Calculated properties

Silver on the copper site (site 3 of 3) in NiCu2Zn3 [P-3m1] (1 in 12) was studied in GGA-PBEsol, where its DOS within ~0.4 eV of EF equals 0.350 states/eV per atom.
Within r2SCAN+D3(BJ)-ATM+SOC, YRhPdIn [F-43m] is found to have a DOS within ~0.4 eV of EF of 0.597 states/eV per atom.